DFT results

Calculations on monoclinic (P21/c) ZrO2 with Al on 12.5% of the cation sites and compensating vacancies on 3.12% of the O sites (clamped to the polar phase's (001) plane at +2% biaxial strain, in its own lowest orientation, one quasi-random Zr28Al4O62 cell) with PBEsol (remark: not checked against measurements) yield a min(a_pc, b_pc, c_pc) of 5.080 angstrom, an intermediate pseudo-cubic cell parameter of 5.120 angstrom and a longest pseudocubic lattice parameter of 5.329 angstrom.
With r2SCAN+rVV10, we obtain for o-Hf0.5Zr0.5O2 (Pca2₁, polar) (clamped to the polar phase's (101) plane at +3% biaxial strain, in its own lowest orientation, one quasi-random Hf16Zr16O64 cell) (remark: not checked against measurements) a min(a_pc, b_pc, c_pc) of 5.074 angstrom, an intermediate pseudo-cubic cell parameter of 5.191 angstrom and a longest pseudocubic lattice parameter of 5.272 angstrom.
With r2SCAN+rVV10, we obtain for polar o-phase (Pca21) ZrO2 containing uncompensated O vacancies at a site concentration of 3.12% (clamped to the polar phase's (111) plane at -2% biaxial strain, in its own lowest orientation, Zr32O62 cell) (remark: not checked against measurements) a min(a_pc, b_pc, c_pc) of 5.025 angstrom, an intermediate pseudo-cubic cell parameter of 5.027 angstrom and a longest pseudocubic lattice parameter of 5.218 angstrom.
With r2SCAN, we obtain for Y,Cl-codoped monoclinic Hf0.5Zr0.5O2 (P21/c) with Y on 6.25% of cation sites and Cl on 3.12% of anion sites (stress-free, one quasi-random Hf15Zr15Y2O62Cl2 cell) (remark: not checked against measurements) a min(a_pc, b_pc, c_pc) of 5.163 angstrom, an intermediate pseudo-cubic cell parameter of 5.279 angstrom and a longest pseudocubic lattice parameter of 5.294 angstrom.